orthorhombic Ni5VO4(BO3)2 in Pmc21 / r2SCAN+U / electrons per atom (filled shells, Ni 3d): 8.2 / band centre from the Fermi level (filled shells, Ni 3d): -3.27 eV / electrons per atom (filled shells, V 3d): 3.0 / band centre from the Fermi level (filled shells, V 3d): -3.26 eV / electrons per atom (filled shells, B 2p): 1.0 / band centre from the Fermi level (filled shells, B 2p): -6.19 eV
monoclinic Ba6Te3SCl2 in C2/m / r2SCAN+rVV10 / electrons per atom (filled shells, S 3p): 5.4 / band centre from the Fermi level (filled shells, S 3p): -3.98 eV / electrons per atom (filled shells, Cl 3p): 5.8 / band centre from the Fermi level (filled shells, Cl 3p): -6.63 eV
TlAuZrTe3 in P21/m / r2SCAN+rVV10 / electrons per atom (filled shells, Tl 6s): 1.9 / band centre from the valence band top (filled shells, Tl 6s): -5.40 eV / electrons per atom (filled shells, Tl 6p): 1.1 / electrons per atom (filled shells, Au 5d): 9.7 / band centre from the valence band top (filled shells, Au 5d): -4.73 eV / electrons per atom (filled shells, Zr 4d): 2.9
monoclinic C4H10Bi in P21/c / r2SCAN+rVV10 / electrons per atom (filled shells, C 2p): 3.4 / band centre from the valence band top (filled shells, C 2p): -5.06 eV / electrons per atom (filled shells, Bi 6s): 1.8 / band centre from the valence band top (filled shells, Bi 6s): -9.45 eV / electrons per atom (filled shells, Bi 6p): 2.8 / band centre from the valence band top (filled shells, Bi 6p): -1.49 eV
Sr2PdMoO6 in C2/m / r2SCAN / electrons per atom (filled shells, Pd 4d): 8.5 / band centre from the valence band top (filled shells, Pd 4d): -2.02 eV / electrons per atom (filled shells, Mo 4d): 3.4 / band centre from the valence band top (filled shells, Mo 4d): -5.03 eV / electrons per atom (filled shells, O 2p): 5.0 / band centre from the valence band top (filled shells, O 2p): -3.12 eV
orthorhombic TaVRhPt in Pmmm / r2SCAN / electrons per atom (filled shells, Pt 5d): 8.8 / band centre from the Fermi level (filled shells, Pt 5d): -4.43 eV
CaRuIrAs2 in I-4m2 / r2SCAN / electrons per atom (filled shells, As 4p): 3.7 / band centre from the Fermi level (filled shells, As 4p): -4.88 eV
tetragonal ScMg2Ru in P4mm / r2SCAN / electrons per atom (filled shells, Sc 3d): 1.9 / band centre from the Fermi level (filled shells, Sc 3d): -1.66 eV / electrons per atom (filled shells, Ru 4d): 7.8 / band centre from the Fermi level (filled shells, Ru 4d): -1.74 eV
rhombohedral Nb2Ru3Si2 in R3m / r2SCAN / electrons per atom (filled shells, Nb 4d): 4.0 / band centre from the valence band top (filled shells, Nb 4d): -2.91 eV / electrons per atom (filled shells, Ru 4d): 7.4 / band centre from the valence band top (filled shells, Ru 4d): -2.81 eV / electrons per atom (filled shells, Si 3p): 2.8 / band centre from the valence band top (filled shells, Si 3p): -3.68 eV
C30H34N8O8 in P-1 / r2SCAN+rVV10 / electrons per atom (filled shells, C 2p): 2.7 / band centre from the valence band top (filled shells, C 2p): -4.87 eV / electrons per atom (filled shells, H 1s): 0.6 / band centre from the valence band top (filled shells, H 1s): -5.77 eV / electrons per atom (filled shells, O 2p): 4.8 / band centre from the valence band top (filled shells, O 2p): -3.44 eV
monoclinic LaYMn2Si4 in Pm / r2SCAN / electrons per atom (filled shells, Mn 3d): 5.8 / band centre from the Fermi level (filled shells, Mn 3d): -2.52 eV / electrons per atom (filled shells, Si 3p): 3.0 / band centre from the Fermi level (filled shells, Si 3p): -3.58 eV
orthorhombic SrCaPt2Ga4 in Amm2 / r2SCAN / electrons per atom (filled shells, Pt 5d): 9.0 / band centre from the Fermi level (filled shells, Pt 5d): -3.73 eV / electrons per atom (filled shells, Ga 4s): 1.3 / band centre from the Fermi level (filled shells, Ga 4s): -6.33 eV / electrons per atom (filled shells, Ga 4p): 2.4 / band centre from the Fermi level (filled shells, Ga 4p): -2.98 eV
rhombohedral Rb4U3PuSe8 in R-3m / r2SCAN+rVV10 / electrons per atom (filled shells, Rb 4p): 6.0 / band centre from the Fermi level (filled shells, Rb 4p): -12.38 eV / electrons per atom (filled shells, U 6d): 2.0 / electrons per atom (filled shells, U 5f): 3.1 / band centre from the Fermi level (filled shells, U 5f): -0.52 eV / electrons per atom (filled shells, Pu 6d): 1.9
Mg3Pd12Cu in P4/mmm / r2SCAN / electrons per atom (filled shells, Pd 4d): 9.4 / band centre from the Fermi level (filled shells, Pd 4d): -2.60 eV / electrons per atom (filled shells, Cu 3d): 9.8 / band centre from the Fermi level (filled shells, Cu 3d): -2.16 eV
orthorhombic Rb2Mn3Se4 in Ibam / r2SCAN+rVV10 / electrons per atom (filled shells, Rb 4p): 6.0 / band centre from the valence band top (filled shells, Rb 4p): -10.97 eV / electrons per atom (filled shells, Mn 3d): 5.4 / band centre from the valence band top (filled shells, Mn 3d): -2.49 eV / electrons per atom (filled shells, Se 4p): 5.1 / band centre from the valence band top (filled shells, Se 4p): -2.32 eV
orthorhombic CsH2F in Pmmn / r2SCAN+rVV10 / electrons per atom (filled shells, Cs 5p): 5.9 / band centre from the valence band top (filled shells, Cs 5p): -5.56 eV / electrons per atom (filled shells, H 1s): 1.0 / band centre from the valence band top (filled shells, H 1s): -5.16 eV / electrons per atom (filled shells, F 2p): 5.9 / band centre from the valence band top (filled shells, F 2p): -0.55 eV
monoclinic Y3MnGa3 in C2/m / r2SCAN / electrons per atom (filled shells, Y 4d): 2.0 / band centre from the Fermi level (filled shells, Y 4d): -1.60 eV / electrons per atom (filled shells, Mn 3d): 5.5 / band centre from the Fermi level (filled shells, Mn 3d): -3.03 eV / electrons per atom (filled shells, Ga 4s): 1.2 / band centre from the Fermi level (filled shells, Ga 4s): -6.26 eV
rhombohedral LiPb2InBr6 in R3 / r2SCAN+rVV10 / electrons per atom (filled shells, Pb 6s): 2.0 / band centre from the valence band top (filled shells, Pb 6s): -7.18 eV / electrons per atom (filled shells, Pb 6p): 1.4 / electrons per atom (filled shells, In 5s): 1.9 / band centre from the valence band top (filled shells, In 5s): -2.27 eV / electrons per atom (filled shells, In 5p): 0.8
trigonal Sr3Cu2TaO9 in P-3m1 / r2SCAN / electrons per atom (filled shells, Cu 3d): 8.9 / band centre from the Fermi level (filled shells, Cu 3d): -3.47 eV / electrons per atom (filled shells, Ta 5d): 2.5 / band centre from the Fermi level (filled shells, Ta 5d): -3.96 eV / electrons per atom (filled shells, O 2p): 5.1 / band centre from the Fermi level (filled shells, O 2p): -2.30 eV
orthorhombic LaCoGa4 in Pmma / r2SCAN / electrons per atom (filled shells, Ga 4s): 1.1 / band centre from the Fermi level (filled shells, Ga 4s): -6.67 eV / electrons per atom (filled shells, Ga 4p): 2.0 / band centre from the Fermi level (filled shells, Ga 4p): -3.75 eV
triclinic K2NaV5O14·5H2O in P-1 / r2SCAN / electrons per atom (filled shells, H 1s): 0.3 / band centre from the valence band top (filled shells, H 1s): -6.21 eV
orthorhombic BiCoSe in Pmn21 / r2SCAN / electrons per atom (filled shells, Se 4p): 4.5 / band centre from the Fermi level (filled shells, Se 4p): -4.09 eV
monoclinic CrSbSe3 in P21/m / r2SCAN+rVV10 / electrons per atom (filled shells, Cr 3d): 4.7 / band centre from the valence band top (filled shells, Cr 3d): -2.79 eV / electrons per atom (filled shells, Sb 5s): 1.9 / band centre from the valence band top (filled shells, Sb 5s): -9.22 eV / electrons per atom (filled shells, Sb 5p): 2.5 / electrons per atom (filled shells, Se 4p): 4.5
monoclinic LiNbO3 in C2/c / r2SCAN / electrons per atom (filled shells, Nb 4d): 2.5 / band centre from the valence band top (filled shells, Nb 4d): -3.40 eV / electrons per atom (filled shells, O 2p): 4.9 / band centre from the valence band top (filled shells, O 2p): -1.91 eV